Simulation summary

Within r2SCAN+rVV10, Rb2VCl4F2 [C2/m] is found to have an energy of formation of -2.40 eV/atom.